PET-MAD-S 1.6+D3(BJ) (machine-learned potential) gives a sheet of AuScSSe in P3m1 (1 layer) a cleaving energy of 0.4 J m⁻².
DFT-r2SCAN gives a neutral vacant vanadium site (Va_V) (site 1 of 2) in tetragonal InO8V2Y in I-4 (24-atom cell) a total spin magnetic moment of the cell of 5 μB.
DFT-PBEsol gives the gamma-molybdenum monocarbide(11-20) surface (5.8 Å film) a work function Φ of 4.3 eV. Measurements on MoC (phase not stated) find a work function of 3.8 eV.
DFT (LDA) gives an ultrathin sheet of monoclinic Bi2Sb2SeTe5 in Pm (1 layer) (remark: doubtful) a harmonic mean of the directional hole effective masses of 0.572 m_e.
DFT-r2SCAN predicts that the orthorhombic ordered Zr0.5Ti0.5Si2(010) surface in Amm2 (7.2 Å film) has a γ_surf of 2.0 J m⁻².
DFT-PBEsol gives the (100) surface of TiO2(B) in C2/m (11.6 Å film) a γ_surf of 1.5 J m⁻². Experimentally, TiO2 (rutile, P42/mnm) has a mean surface energy of 2.2 J/m² (anhydrous surface).
DFT-HSE06 gives Pb substituting for Na (7-fold site) in Na4MnFeCl8 in P2/m (12.5% Pb) (remark: doubtful) a computed largest Eg near the Fermi energy of 1.488 eV.
DFT-r2SCAN gives the rhombohedral AsBiGaIn(11-20) surface in R3m (13.2 Å film) an average distance from each atom to its closest neighbor of 2.567 Å, a vertical distance between the film's topmost and bottommost nuclei of 11.82 Å and a shortest interatomic contact of 2.414 Å.